PdCo3SiGe3 (space group Cm), (010) surface, 5.4 Å film
functional: DFT-HSE06
theoretical band gap: 0.00 eV

trigonal Sc<sub>2</sub>Zn<sub>2</sub>O<sub>5</sub> (space group No. 164), (10-10) slab, 11.0 Å film
functional: DFT-PBEsol
surface energy: 1.18 J/m2

tetragonal Zr<sub>2</sub>HfSiO<sub>8</sub> (space group No. 82)
functional: N12
volume: 10.4 Å³/atom

tetragonal CaIr<sub>2</sub>Ge<sub>2</sub> (space group No. 139), V<sub>Ge</sub><sup>0</sup>, 25-atom cell, from the pure elements
functional: r²SCAN+SOC
remark: doubtful: it includes the strain energy of another functional's geometry
formation energy: 3.11 eV